Simulation summary

When ZnSrC2O6 in R-3, #148 is calculated with r²SCAN, the volume is 11.6 Å³/atom.
When MnCu2SiSe4 in I-42m, #121 is calculated with HSE, the largest spin moment on one atom is 4.439 μB.
When C20Cl14N4 in P-1, #2 (at p = 3 GPa) is calculated with PBEsol+D3(BJ), the mean electron mass is 1.75 m_e.
When Ca2C in Fm-3m, #225 is calculated with vdW-DF-cx, the Poisson's ratio (Hill average) is 0.279, the longitudinal speed of sound in a polycrystal is 6.213 km/s, the transverse speed of sound in a polycrystal is 3.440 km/s and the elastic Debye temperature is 419.1 K.